With RPBE//rev-vdW-DF2, we obtain for c-[CCH2CH2CHCCH2CHCH]* + O* → c-[CCH2CHCHCCH2CHCH]* + OH* on Rh(100) (remark: not checked against measurements) a reaction energy relative to isolated adsorbed species, without coadsorbate interactions of -0.17 eV.

With RPBE//rev-vdW-DF2, we obtain for CH3N(CH2)CH2CH2N(ads) → CH2N(CH2)CH2CH2N(ads) + H(ads) on CoSi2(110) with mixed Co/Si termination (remark: not checked against measurements) a reaction energy relative to isolated adsorbed species, without coadsorbate interactions of 0.44 eV.

Calculations on the reaction TiCpCl3* + SiCl3* → TiCpCl2* + SiCl4* on Si-terminated C49-TiSi2(021) (axes a < c < b) with RPBE//rev-vdW-DF2 (remark: this method puts whole depositions too far uphill; an adsorbed state has a lower form, perhaps behind a barrier; the surface itself rearranges) yield a reaction energy relative to isolated adsorbed species, without coadsorbate interactions of -0.72 eV.

Calculations on the reaction Mo((CH3)3CN)(N(CH3)2)2* → Mo(N(CH3)2)2* + (CH3)3CN* on Mo/Si-terminated tetragonal MoSi2(110) with optB88-vdW//rev-vdW-DF2 (remark: this method puts whole depositions too far uphill) yield a reaction energy relative to isolated adsorbed species, without coadsorbate interactions of -0.54 eV.

With RPBE//r2SCAN+rVV10, we obtain for the reaction BH2* + H* → BH* + H2(g) (elimination from an adsorbed fragment; the group's H leaves with the other site's H) at two neighbouring atoms of a step's edge (Si-BH2 and Si-H) on Si(001)-(2×1) with SB steps lacking rebonded edge atoms and H passivation away from the reaction site (4.73 nm² surface cell) (remark: not checked against measurements; other bonds change too; the path's product lies well above the lowest) a reaction energy with products at infinite separation of 2.21 eV, a ΔE_rxn (adsorbed products, before desorption) of 2.25 eV and a desorption energy of the gaseous product of -0.04 eV.

Calculations on the reaction TiCp2* → Ti(cyclo[CCHCHCHCH])(Cp)* + H* on Si/Ti-terminated Ti5Si3(0001) with r2SCAN+rVV10//rev-vdW-DF2 (remark: this method puts whole depositions too far uphill; run without spin, with rev-vdW-DF2's change with spin added; the program warned about an electronic state; an adsorbate's ring lies on the surface, and has nearly left its metal) yield a reaction energy relative to isolated adsorbed species, without coadsorbate interactions of -1.19 eV.

With rev-vdW-DF2, we obtain for the reaction Al(N(CH3)2)* → Al* + N(CH3)2* on Al/Ru-terminated RuAl(110) (remark: this method puts whole depositions too far uphill) a reaction energy relative to isolated adsorbed species, without coadsorbate interactions of 0.35 eV.

Calculations on the reaction CH3CH2OH* → CH2CH2OH* + H* on Ru(0001) precovered with 0.6 cymene per nm² (1.59 nm² cell, cymene: p-cymene) with RPBE//rev-vdW-DF2 (remark: not checked against measurements) yield a reaction energy relative to isolated adsorbed species, without coadsorbate interactions of 0.21 eV.

With RPBE//rev-vdW-DF2, we obtain for the elementary step SiHCl2* → SiCl2* + H* on the Si-terminated (210) surface of HfSi (cell with b < c < a) (remark: not checked against measurements) a reaction energy relative to isolated adsorbed species, without coadsorbate interactions of 0.31 eV.

Calculations on the etch step (*O)2SiF2 + HF(g) + NH3(g) → (*O)SiF3 + *OH + NH3(g) (HF breaking the Si-O back bond, with NH3 as the proton's relay; once the site has reacted with 1 HF) on (10-10) face of α-quartz SiO2 carrying 7.6 vicinal silanol groups per nm² (1.31 nm² surface cell) with HSE06-D3(BJ)//r2SCAN+rVV10 with a CCSD(T) cluster correction (remark: not checked against measurements) yield a ΔE_rxn with reactants and products at infinite separation of -0.02 eV and a reaction energy from separated reactants to adsorbed products of -0.51 eV.

With optB88-vdW//rev-vdW-DF2, we obtain for the reaction IrO(MeCp)* → Ir(MeCp)* + O* on Ir(100) (remark: this method puts whole depositions too far uphill; an adsorbate's ring lies on the surface, and has nearly left its metal) a reaction energy relative to isolated adsorbed species, without coadsorbate interactions of -0.44 eV.

With RPBE//rev-vdW-DF2, we obtain for the reaction CHCHCHCHCHCCHCH* → CHCHCHCHCCHCH* + CH* on Al/Cu-terminated η2-CuAl(001) (axes b < c < a) (remark: not checked against measurements) a reaction energy relative to isolated adsorbed species, without coadsorbate interactions of 0.47 eV.

With rev-vdW-DF2, we obtain for the reaction Zr(CH3O)(MeCp)(CH3)* → Zr(CH3O)(MeCp)* + CH3* on Al-terminated D023-ZrAl3(110) (remark: this method puts whole depositions too far uphill) a reaction energy relative to isolated adsorbed species, without coadsorbate interactions of -0.27 eV.

With rev-vdW-DF2, we obtain for *CH2CHCHCH → *CHCHCHCH + *H on Ni2Al3(10-11) (Al-terminated) (remark: not checked against measurements) a reaction energy relative to isolated adsorbed species, without coadsorbate interactions of 0.32 eV.

With RPBE//r2SCAN+rVV10, we obtain for the etch step *HfF4 + *O + HF(g) + HF(g) → *HfF4-F + *O-H + HF(g) (HF splitting its H-F bond over HfF4 and O, with a second HF as the proton's relay) on fluorinated monoclinic HfO2(-111), with 18.3 F per nm² (at a site where one Hf atom starts bonded to O at 1.96, O at 1.98, O at 2.22, F at 2.01, F at 2.05, F at 2.14, F at 2.34 Å, 1.31 nm² cell) (remark: not checked against measurements; an adsorbed atom ends beneath the surface; other bonds change too; the surface is metastable, as it has a lower form) a reaction energy from the separated reactants to the separated products, at the best site found of -0.26 eV.

Calculations on the ligand-dissociation step Pt(cyclo[CCHCHCHCH])(CH3)3* ⟶ Pt(CH3)3* + cyclo[CCHCHCHCH]* at the Pt(111) surface with RPBE//rev-vdW-DF2 (remark: this method puts whole depositions too far uphill; an adsorbate's ring lies on the surface, and has nearly left its metal; a pose with a barely broken bond is lower) yield a reaction energy relative to isolated adsorbed species, without coadsorbate interactions of -0.24 eV.